First-principles data

Task: estimate the PBEsol on HSE06 geometries result for Au on Al's site in wurtzite AlN (P63mc) (charge -1, spin 1/2, about C3v symmetry, nucleus: Au with 4 N at 2.15 to 2.20 Å, part of the defect and with the most spin) (remark: transition-metal guests' couplings missed their lab check; the orbital term is left out, and may be large).
Answer: ¹⁹⁷Au isotropic hyperfine coupling constant -50.6 MHz and ¹⁹⁷Au anisotropic hyperfine coupling b (A∥ = a + 2b) 23.1 MHz

Task: estimate the PBEsol on HSE06 geometries result for a gold–tin defect pair (AuSi–SnSi) in Si (charge +1, spin 1, about C3v symmetry, nucleus: Au with 3 Si at 2.42 Å and 1 Sn at 2.70 Å, part of the defect and with the most spin) (remark: transition-metal guests' couplings missed their lab check; the ground state is unsure; the orbital term is left out, and may be large).
Answer: ¹⁹⁷Au isotropic hyperfine coupling constant -12.6 MHz and ¹⁹⁷Au anisotropic hyperfine coupling b (A∥ = a + 2b) -8.02 MHz